{"compound": "fluorinated rutile SnO2(110) surface with F coverage of 9.3 nm⁻²", "system": "top Sn atom (originally bonded to 5 O and 1 F) carrying 1 OiPr (the surface has 1 F fewer), cell area 1.29 nm²", "method": "r2SCAN+rVV10", "remark": "a state may be metastable; sensitive to the slab's thickness", "Bader charge of the Sn atom [e]": 2.57, "total Bader charge of the ligands [e]": -0.52, "outward displacement of the Sn atom [Å]": 0.06, "length of the Sn atom's shortest bond to the surface [Å]": 2.10, "number of the Sn atom's remaining bonds to the surface": 5}
{"compound": "SnF4(001)", "system": "top Sn atom (originally bonded to 6 F) carrying 2 H (the surface has 2 F fewer), 1.65 nm² cell", "method": "r2SCAN+rVV10", "remark": "a state may be metastable", "Bader charge of the Sn atom [e]": 2.17, "total Bader charge of the ligands [e]": -0.48, "outward displacement of the Sn atom [Å]": 0.08, "length of the Sn atom's shortest bond to the surface [Å]": 2.13, "number of the Sn atom's remaining bonds to the surface": 4}